Computed values

crystal  symmetry  theory  highest phonon frequency ω<sub>max</sub> [cm^-1]  ⟨ω<sub>ph</sub>⟩ [cm^-1]  Debye temp. (from avg. phonon frequency) [K]  widest phononic band gap [cm^-1]  E<sub>ZPE</sub> [meV atom⁻¹]  specific heat c<sub>v</sub> at 298 K [kJ/(kg K)]
potassium lead copper hexanitrite  Fmmm, orthorhombic  DFT (r2SCAN)  1402  439  842  441  81.6  0.632